First-principles data

reaction Cu(P(CH3)3)Cp(g) + 1/2 HCOOH(g) → Cu(s) + CpH(g) + P(CH3)3(g) + 1/2 CO2(g)
functional: ωB97M-V with measured sublimation enthalpies
remark: this method missed its lab check
change in enthalpy on reaction, ΔH, at 298 K: -0.28 eV